According to r2SCANh, FeGaTeO6 (P-31c, no. 163) has a formation energy per atom of -1.52 eV/atom.

According to r²SCAN, garnet Li3Nd3Te2O12 has a cell volume per atom of 12.5 Å³/atom.

At the r²SCAN level, the (101) surface of TiV2N (C2221) shows a γ_surf of 2.62 J m-2.

According to r²SCAN, the barium calcium fluoride BaCa7F16 (Fm-3m, no. 225) has a G of 38 GPa and an E-modulus of 100 GPa.

According to r²SCAN, the platinum chromium nitride Pt7CrN16 (R-3, no. 148) has a cell volume per atom of 9.3 Å³/atom.

According to r2SCAN0, the barium mercury hafnium oxide BaHgHf7O16 (R3, no. 146) has a computed bandgap of 4.70 eV.

At the the study of a defect in HSE06 (with r2SCAN+rVV10's lattice and size correction) level, a Mo atom occupying an In lattice site (MoIn) in InGaAsP (R3m, no. 160) shows a depth of the defect donor level from the conduction band edge (HSE06 hybrid functional) of 0.21 eV and a HSE06 trap depth of the deepest defect level, relative to the nearest band edge of 0.21 eV.

At the r2SCAN+rVV10 level, the Sr-Cu-Ga compound SrCu2Ga (R-3m, no. 166) (face: (0 0 1)) shows a γ_(001) for the most stable termination of 0.55 J m-2 and a work function of the most stable (001) termination of 3.13 eV.